Calculated properties

Formula & System & Method & Remark & Initial-state Zn 1s binding-energy shift (relative to its element's mean in the defect-free film) [eV] & Initial-state Zn 1s binding-energy shift (relative to the same atom without the defect) [eV] \\
\hline
InGaZnO4 quenched into the amorphous state at 270 K ps⁻¹ & Zn atom (bonded to 3 O; 3.05 Å from the defect) at an O vacancy holding two H (charge +2; as one H on metal and a hydroxyl; the missing O was bonded to 1 In, 1 Ga and 2 Zn; nearest metals Ga at 1.8 Å, Zn at 2.1 Å, In at 2.3 Å, Zn at 2.5 Å and Zn at 3.3 Å) & r²SCAN & not checked against measurements; a learned potential made the glass; without the cell's charged background, about 0.2 eV higher per unit of positive charge; with the core hole its sign may differ & 0.72 & -0.09 \\